{"compound": "trigonal AlLaSi2", "space_group": "P-3m1", "method": "phonons alone in PBEsol, at 300 K", "mean free path of electrons at 300 K [nm]": 10.2}
{"compound": "cubic AlNi2Si", "space_group": "Fm-3m", "method": "phonons alone in PBEsol, at 300 K", "mean free path of electrons at 300 K [nm]": 11.2}
{"compound": "tetragonal HfOs2Ti", "space_group": "P4/mmm", "method": "phonons alone in PBEsol, at 300 K", "mean free path of electrons at 300 K [nm]": 59.6}
{"compound": "tetragonal AcAlSi", "space_group": "I41md", "method": "phonons alone in PBEsol, at 300 K", "mean free path of electrons at 300 K [nm]": 23.4}